* vapor-phase oxidative addition (OA) step Ru(CO)3 + SiH2Cl2 → Ru(SiH2Cl)Cl(CO)3: collision theory for hard spheres 5 Å across (remark: not checked against measurements; no saddle was found, and the real rate may be far lower; one step's saddle wasn't found in DFT; may be far slower at low pressure) base-10 logarithm of an upper limit to the limiting high-pressure rate constant k_∞ in cm³ molecule⁻¹ s⁻¹ at 100 °C -9.6, base-10 logarithm of an upper limit to the limiting high-pressure rate constant k_∞ in cm³ molecule⁻¹ s⁻¹ at 200 °C -9.5, base-10 logarithm of an upper limit to the limiting high-pressure rate constant k_∞ in cm³ molecule⁻¹ s⁻¹ at 300 °C -9.5, base-10 logarithm of an upper limit to the limiting high-pressure rate constant k_∞ in cm³ molecule⁻¹ s⁻¹ at 400 °C -9.4
* the gas-phase oxidative addition Ru(cymene) + HI → RuH(cymene)I, cymene: p-cymene: collision theory for hard spheres 5 Å across (remark: not checked against measurements; no saddle was found, and the real rate may be far lower; needs a change of spin, so may be far slower; may be far slower at low pressure) singlet-channel upper bound on log₁₀[k_∞(100 °C)/(cm³ molecule⁻¹ s⁻¹)] -9.6, singlet-channel upper bound on log₁₀[k_∞(200 °C)/(cm³ molecule⁻¹ s⁻¹)] -9.6, singlet-channel upper bound on log₁₀[k_∞(300 °C)/(cm³ molecule⁻¹ s⁻¹)] -9.5, singlet-channel upper bound on log₁₀[k_∞(400 °C)/(cm³ molecule⁻¹ s⁻¹)] -9.5
* the gas-phase ligand exchange MoO2I2 + Al(CH3)2Cl → MoO2ClI + Al(CH3)2I: collision-limit rate theory on CCSD(T)//ωB97X-D3(BJ) (remark: not checked against measurements; no saddle was found, and the real rate may be far lower) base-10 logarithm of an upper limit to the limiting high-pressure rate constant k_∞ in cm³ molecule⁻¹ s⁻¹ at 100 °C -11.9, base-10 logarithm of an upper limit to the limiting high-pressure rate constant k_∞ in cm³ molecule⁻¹ s⁻¹ at 200 °C -11.3, base-10 logarithm of an upper limit to the limiting high-pressure rate constant k_∞ in cm³ molecule⁻¹ s⁻¹ at 300 °C -10.9, base-10 logarithm of an upper limit to the limiting high-pressure rate constant k_∞ in cm³ molecule⁻¹ s⁻¹ at 400 °C -10.6
* the gas-phase ligand exchange CuCl + Al(N(CH3)2)3 → Cu(N(CH3)2) + Al(N(CH3)2)2Cl: collision-limit rate theory on r²SCAN-D4//ωB97X-D3(BJ) (remark: not checked against measurements; no saddle was found, and the real rate may be far lower; the pair may be trapped as a complex) base-10 logarithm of an upper limit to the limiting high-pressure rate constant k_∞ in cm³ molecule⁻¹ s⁻¹ at 100 °C -14.1, base-10 logarithm of an upper limit to the limiting high-pressure rate constant k_∞ in cm³ molecule⁻¹ s⁻¹ at 200 °C -12.7, base-10 logarithm of an upper limit to the limiting high-pressure rate constant k_∞ in cm³ molecule⁻¹ s⁻¹ at 300 °C -11.8, base-10 logarithm of an upper limit to the limiting high-pressure rate constant k_∞ in cm³ molecule⁻¹ s⁻¹ at 400 °C -11.1
* the gas-phase ligand exchange MoF5 + AlCl3 → MoClF4 + AlCl2F: collision theory for hard spheres 5 Å across (remark: not checked against measurements; no saddle was found, and the real rate may be far lower; the pair may be trapped as a complex) base-10 logarithm of an upper limit to the limiting high-pressure rate constant k_∞ in cm³ molecule⁻¹ s⁻¹ at 100 °C -9.6, base-10 logarithm of an upper limit to the limiting high-pressure rate constant k_∞ in cm³ molecule⁻¹ s⁻¹ at 200 °C -9.6, base-10 logarithm of an upper limit to the limiting high-pressure rate constant k_∞ in cm³ molecule⁻¹ s⁻¹ at 300 °C -9.5, base-10 logarithm of an upper limit to the limiting high-pressure rate constant k_∞ in cm³ molecule⁻¹ s⁻¹ at 400 °C -9.5
* vapor-phase oxidative addition (OA) step RhCl(PF3) + SiH2Cl2 → RhH(SiHCl2)Cl(PF3): collision theory for hard spheres 5 Å across (remark: not checked against measurements; no saddle was found, and the real rate may be far lower; needs a change of spin, so may be far slower; may be far slower at low pressure) singlet-channel upper bound on log₁₀[k_∞(100 °C)/(cm³ molecule⁻¹ s⁻¹)] -9.6, singlet-channel upper bound on log₁₀[k_∞(200 °C)/(cm³ molecule⁻¹ s⁻¹)] -9.5, singlet-channel upper bound on log₁₀[k_∞(300 °C)/(cm³ molecule⁻¹ s⁻¹)] -9.5, singlet-channel upper bound on log₁₀[k_∞(400 °C)/(cm³ molecule⁻¹ s⁻¹)] -9.5
* the gas-phase ligand exchange BF3 + AlCl3 → BClF2 + AlCl2F: collision-limit rate theory on CCSD(T)//ωB97X-D3(BJ) (remark: not checked against measurements; no saddle was found, and the real rate may be far lower) base-10 logarithm of an upper limit to the limiting high-pressure rate constant k_∞ in cm³ molecule⁻¹ s⁻¹ at 100 °C -14.2, base-10 logarithm of an upper limit to the limiting high-pressure rate constant k_∞ in cm³ molecule⁻¹ s⁻¹ at 200 °C -12.9, base-10 logarithm of an upper limit to the limiting high-pressure rate constant k_∞ in cm³ molecule⁻¹ s⁻¹ at 300 °C -12.1, base-10 logarithm of an upper limit to the limiting high-pressure rate constant k_∞ in cm³ molecule⁻¹ s⁻¹ at 400 °C -11.5
* protonolysis reaction CuI(g) + CH3OH(g) → Cu(CH3O)(g) + HI(g): collision-limit rate theory on ωB97M-V//ωB97X-D3(BJ) (remark: this method missed its lab check on rates; no saddle was found, and the real rate may be far lower) base-10 logarithm of an upper limit to the limiting high-pressure rate constant k_∞ in cm³ molecule⁻¹ s⁻¹ at 100 °C -33.6, base-10 logarithm of an upper limit to the limiting high-pressure rate constant k_∞ in cm³ molecule⁻¹ s⁻¹ at 200 °C -28.5, base-10 logarithm of an upper limit to the limiting high-pressure rate constant k_∞ in cm³ molecule⁻¹ s⁻¹ at 300 °C -25.1, base-10 logarithm of an upper limit to the limiting high-pressure rate constant k_∞ in cm³ molecule⁻¹ s⁻¹ at 400 °C -22.8
* the gas-phase ligand exchange ZrCl4 + AlH(CH3)2 → ZrHCl3 + Al(CH3)2Cl: collision-limit rate theory on CCSD(T)//ωB97X-D3(BJ) (remark: not checked against measurements; no saddle was found, and the real rate may be far lower) base-10 logarithm of an upper limit to the limiting high-pressure rate constant k_∞ in cm³ molecule⁻¹ s⁻¹ at 100 °C -12.8, base-10 logarithm of an upper limit to the limiting high-pressure rate constant k_∞ in cm³ molecule⁻¹ s⁻¹ at 200 °C -11.9, base-10 logarithm of an upper limit to the limiting high-pressure rate constant k_∞ in cm³ molecule⁻¹ s⁻¹ at 300 °C -11.3, base-10 logarithm of an upper limit to the limiting high-pressure rate constant k_∞ in cm³ molecule⁻¹ s⁻¹ at 400 °C -10.9
* gas-phase oxidative addition Ir(EtCp) + SiH2Cl2 → Ir(SiH2Cl)(EtCp)Cl: collision theory for hard spheres 5 Å across (remark: not checked against measurements; no saddle was found, and the real rate may be far lower; needs a change of spin, so may be far slower; may be far slower at low pressure) singlet-channel upper bound on log₁₀[k_∞(100 °C)/(cm³ molecule⁻¹ s⁻¹)] -9.6, singlet-channel upper bound on log₁₀[k_∞(200 °C)/(cm³ molecule⁻¹ s⁻¹)] -9.5, singlet-channel upper bound on log₁₀[k_∞(300 °C)/(cm³ molecule⁻¹ s⁻¹)] -9.5, singlet-channel upper bound on log₁₀[k_∞(400 °C)/(cm³ molecule⁻¹ s⁻¹)] -9.5
* ScBr3 + Al(CH3)2Cl → ScBr2Cl + Al(CH3)2Br (gas-phase ligand exchange): collision-limit rate theory on r²SCAN-D4//ωB97X-D3(BJ) (remark: not checked against measurements; no saddle was found, and the real rate may be far lower; the pair may be trapped as a complex) base-10 logarithm of an upper limit to the limiting high-pressure rate constant k_∞ in cm³ molecule⁻¹ s⁻¹ at 100 °C -9.8, base-10 logarithm of an upper limit to the limiting high-pressure rate constant k_∞ in cm³ molecule⁻¹ s⁻¹ at 200 °C -9.7, base-10 logarithm of an upper limit to the limiting high-pressure rate constant k_∞ in cm³ molecule⁻¹ s⁻¹ at 300 °C -9.7, base-10 logarithm of an upper limit to the limiting high-pressure rate constant k_∞ in cm³ molecule⁻¹ s⁻¹ at 400 °C -9.6
* gas-phase reaction Co(tmeda)Cl2 + AlH3 → CoH(tmeda)Cl + AlH2Cl, tmeda: tetramethylethylenediamine: collision-limit rate theory on PW6B95-D3(BJ)//ωB97X-D3(BJ) (remark: not checked against measurements; no saddle was found, and the real rate may be far lower; the pair may be trapped as a complex) base-10 logarithm of an upper limit to the limiting high-pressure rate constant k_∞ in cm³ molecule⁻¹ s⁻¹ at 100 °C -11.2, base-10 logarithm of an upper limit to the limiting high-pressure rate constant k_∞ in cm³ molecule⁻¹ s⁻¹ at 200 °C -10.5, base-10 logarithm of an upper limit to the limiting high-pressure rate constant k_∞ in cm³ molecule⁻¹ s⁻¹ at 300 °C -10.0, base-10 logarithm of an upper limit to the limiting high-pressure rate constant k_∞ in cm³ molecule⁻¹ s⁻¹ at 400 °C -9.7
* protonolysis reaction WOF4(g) + HCOOH(g) → WO(HCOO)F3(g) + HF(g): collision-limit rate theory on PBE0-D3(BJ)//ωB97X-D3(BJ) (remark: the same calculation in ωB97M-V missed its lab check on rates; no saddle was found, and the real rate may be far lower) base-10 logarithm of an upper limit to the limiting high-pressure rate constant k_∞ in cm³ molecule⁻¹ s⁻¹ at 100 °C -13.3, base-10 logarithm of an upper limit to the limiting high-pressure rate constant k_∞ in cm³ molecule⁻¹ s⁻¹ at 200 °C -12.7, base-10 logarithm of an upper limit to the limiting high-pressure rate constant k_∞ in cm³ molecule⁻¹ s⁻¹ at 300 °C -12.2, base-10 logarithm of an upper limit to the limiting high-pressure rate constant k_∞ in cm³ molecule⁻¹ s⁻¹ at 400 °C -11.9
* the gas-phase ligand exchange WO2Cl2 + Al(CH3)3 → WO2(CH3)Cl + Al(CH3)2Cl: collision theory for hard spheres 5 Å across (remark: not checked against measurements; no saddle was found, and the real rate may be far lower; one step's saddle wasn't found in DFT) base-10 logarithm of an upper limit to the limiting high-pressure rate constant k_∞ in cm³ molecule⁻¹ s⁻¹ at 100 °C -9.5, base-10 logarithm of an upper limit to the limiting high-pressure rate constant k_∞ in cm³ molecule⁻¹ s⁻¹ at 200 °C -9.5, base-10 logarithm of an upper limit to the limiting high-pressure rate constant k_∞ in cm³ molecule⁻¹ s⁻¹ at 300 °C -9.4, base-10 logarithm of an upper limit to the limiting high-pressure rate constant k_∞ in cm³ molecule⁻¹ s⁻¹ at 400 °C -9.4
* the gas-phase ligand exchange ScCp2Cl + BH3 → ScHCp2 + BH2Cl: collision-limit rate theory on ωB97M-V//ωB97X-D3(BJ) (remark: not checked against measurements; no saddle was found, and the real rate may be far lower) base-10 logarithm of an upper limit to the limiting high-pressure rate constant k_∞ in cm³ molecule⁻¹ s⁻¹ at 100 °C -24.8, base-10 logarithm of an upper limit to the limiting high-pressure rate constant k_∞ in cm³ molecule⁻¹ s⁻¹ at 200 °C -21.3, base-10 logarithm of an upper limit to the limiting high-pressure rate constant k_∞ in cm³ molecule⁻¹ s⁻¹ at 300 °C -19.1, base-10 logarithm of an upper limit to the limiting high-pressure rate constant k_∞ in cm³ molecule⁻¹ s⁻¹ at 400 °C -17.5
* gas-phase protolytic ligand exchange between Al(CH3)2Cl and HN(CH3)2 forming Al(N(CH3)2)(CH3)2 and HCl: collision-limit rate theory on PW6B95-D3(BJ)//ωB97X-D3(BJ) (remark: the same calculation in ωB97M-V missed its lab check on rates; no saddle was found, and the real rate may be far lower; the pair may be trapped as a complex) base-10 logarithm of an upper limit to the limiting high-pressure rate constant k_∞ in cm³ molecule⁻¹ s⁻¹ at 100 °C -21.7, base-10 logarithm of an upper limit to the limiting high-pressure rate constant k_∞ in cm³ molecule⁻¹ s⁻¹ at 200 °C -19.4, base-10 logarithm of an upper limit to the limiting high-pressure rate constant k_∞ in cm³ molecule⁻¹ s⁻¹ at 300 °C -17.9, base-10 logarithm of an upper limit to the limiting high-pressure rate constant k_∞ in cm³ molecule⁻¹ s⁻¹ at 400 °C -16.8
* the gas-phase ligand exchange TiF4 + Al(CH3)2Cl → TiClF3 + Al(CH3)2F: collision-limit rate theory on ωB97M-V//ωB97X-D3(BJ) (remark: not checked against measurements; no saddle was found, and the real rate may be far lower) base-10 logarithm of an upper limit to the limiting high-pressure rate constant k_∞ in cm³ molecule⁻¹ s⁻¹ at 100 °C -9.9, base-10 logarithm of an upper limit to the limiting high-pressure rate constant k_∞ in cm³ molecule⁻¹ s⁻¹ at 200 °C -9.8, base-10 logarithm of an upper limit to the limiting high-pressure rate constant k_∞ in cm³ molecule⁻¹ s⁻¹ at 300 °C -9.7, base-10 logarithm of an upper limit to the limiting high-pressure rate constant k_∞ in cm³ molecule⁻¹ s⁻¹ at 400 °C -9.6
* gas-phase ligand exchange CuCl + SiH3N(CH3)2 → Cu(N(CH3)2) + SiH3Cl: collision-limit rate theory on PW6B95-D3(BJ)//ωB97X-D3(BJ) (remark: not checked against measurements; no saddle was found, and the real rate may be far lower; the pair may be trapped as a complex) base-10 logarithm of an upper limit to the limiting high-pressure rate constant k_∞ in cm³ molecule⁻¹ s⁻¹ at 100 °C -24.1, base-10 logarithm of an upper limit to the limiting high-pressure rate constant k_∞ in cm³ molecule⁻¹ s⁻¹ at 200 °C -20.9, base-10 logarithm of an upper limit to the limiting high-pressure rate constant k_∞ in cm³ molecule⁻¹ s⁻¹ at 300 °C -18.8, base-10 logarithm of an upper limit to the limiting high-pressure rate constant k_∞ in cm³ molecule⁻¹ s⁻¹ at 400 °C -17.4
* gas-phase ligand-transfer reaction leading from RhCl(CO)2 + Al(N(CH3)2)3 to Rh(N(CH3)2)(CO)2 + Al(N(CH3)2)2Cl: collision-limit rate theory on PW6B95-D3(BJ)//ωB97X-D3(BJ) (remark: not checked against measurements; no saddle was found, and the real rate may be far lower; the pair may be trapped as a complex) base-10 logarithm of an upper limit to the limiting high-pressure rate constant k_∞ in cm³ molecule⁻¹ s⁻¹ at 100 °C -9.6, base-10 logarithm of an upper limit to the limiting high-pressure rate constant k_∞ in cm³ molecule⁻¹ s⁻¹ at 200 °C -9.6, base-10 logarithm of an upper limit to the limiting high-pressure rate constant k_∞ in cm³ molecule⁻¹ s⁻¹ at 300 °C -9.5, base-10 logarithm of an upper limit to the limiting high-pressure rate constant k_∞ in cm³ molecule⁻¹ s⁻¹ at 400 °C -9.5
* TaBr5 + BH3 → TaHBr4 + BH2Br (gas-phase ligand exchange): collision-limit rate theory on r²SCAN-D4//ωB97X-D3(BJ) (remark: not checked against measurements; no saddle was found, and the real rate may be far lower) base-10 logarithm of an upper limit to the limiting high-pressure rate constant k_∞ in cm³ molecule⁻¹ s⁻¹ at 100 °C -11.6, base-10 logarithm of an upper limit to the limiting high-pressure rate constant k_∞ in cm³ molecule⁻¹ s⁻¹ at 200 °C -10.8, base-10 logarithm of an upper limit to the limiting high-pressure rate constant k_∞ in cm³ molecule⁻¹ s⁻¹ at 300 °C -10.3, base-10 logarithm of an upper limit to the limiting high-pressure rate constant k_∞ in cm³ molecule⁻¹ s⁻¹ at 400 °C -10.0
* Al(CH3)2Cl + BH3 → AlH(CH3)2 + BH2Cl (gas-phase ligand exchange): collision-limit rate theory on r²SCAN-D4//ωB97X-D3(BJ) (remark: not checked against measurements; no saddle was found, and the real rate may be far lower) base-10 logarithm of an upper limit to the limiting high-pressure rate constant k_∞ in cm³ molecule⁻¹ s⁻¹ at 100 °C -18.9, base-10 logarithm of an upper limit to the limiting high-pressure rate constant k_∞ in cm³ molecule⁻¹ s⁻¹ at 200 °C -16.6, base-10 logarithm of an upper limit to the limiting high-pressure rate constant k_∞ in cm³ molecule⁻¹ s⁻¹ at 300 °C -15.2, base-10 logarithm of an upper limit to the limiting high-pressure rate constant k_∞ in cm³ molecule⁻¹ s⁻¹ at 400 °C -14.2
* the gas-phase reaction Al(CH3CH(CH3)O)(CH3)2 + Si(OCH3)(OSiH3)3 → Al(CH3O)(CH3)2 + Si(OSiH3)3(OCH(CH3)2), second reactant: a molecular model of a methoxy group; surface modeled: silica: collision-limit rate theory on ωB97M-V//ωB97X-D3(BJ) (remark: not checked against measurements; no saddle was found, and the real rate may be far lower; the pair has a much lower bound form, so the molecule may stay on the site instead) base-10 logarithm of an upper limit to the limiting high-pressure rate constant k_∞ in cm³ molecule⁻¹ s⁻¹ at 100 °C -10.4, base-10 logarithm of an upper limit to the limiting high-pressure rate constant k_∞ in cm³ molecule⁻¹ s⁻¹ at 200 °C -10.3, base-10 logarithm of an upper limit to the limiting high-pressure rate constant k_∞ in cm³ molecule⁻¹ s⁻¹ at 300 °C -10.3, base-10 logarithm of an upper limit to the limiting high-pressure rate constant k_∞ in cm³ molecule⁻¹ s⁻¹ at 400 °C -10.3
* gas-phase protolysis Rh(Me-amd)(CO)2 + HI → RhI(CO)2 + HMe-amd, HMe-amd: N,N'-dimethylacetamidine, Me-amd: N,N'-dimethylacetamidinate: collision-limit rate theory on r²SCAN-D4//ωB97X-D3(BJ) (remark: the same calculation in ωB97M-V missed its lab check on rates; no saddle was found, and the real rate may be far lower; the pair may be trapped as a complex) base-10 logarithm of an upper limit to the limiting high-pressure rate constant k_∞ in cm³ molecule⁻¹ s⁻¹ at 100 °C -10.7, base-10 logarithm of an upper limit to the limiting high-pressure rate constant k_∞ in cm³ molecule⁻¹ s⁻¹ at 200 °C -10.0, base-10 logarithm of an upper limit to the limiting high-pressure rate constant k_∞ in cm³ molecule⁻¹ s⁻¹ at 300 °C -9.7, base-10 logarithm of an upper limit to the limiting high-pressure rate constant k_∞ in cm³ molecule⁻¹ s⁻¹ at 400 °C -9.6
* TiBr4 + Al(CH3)2Cl → TiBr3Cl + Al(CH3)2Br (gas-phase ligand exchange): collision-limit rate theory on PBE0-D3(BJ)//ωB97X-D3(BJ) (remark: not checked against measurements; no saddle was found, and the real rate may be far lower) base-10 logarithm of an upper limit to the limiting high-pressure rate constant k_∞ in cm³ molecule⁻¹ s⁻¹ at 100 °C -9.7, base-10 logarithm of an upper limit to the limiting high-pressure rate constant k_∞ in cm³ molecule⁻¹ s⁻¹ at 200 °C -9.6, base-10 logarithm of an upper limit to the limiting high-pressure rate constant k_∞ in cm³ molecule⁻¹ s⁻¹ at 300 °C -9.6, base-10 logarithm of an upper limit to the limiting high-pressure rate constant k_∞ in cm³ molecule⁻¹ s⁻¹ at 400 °C -9.5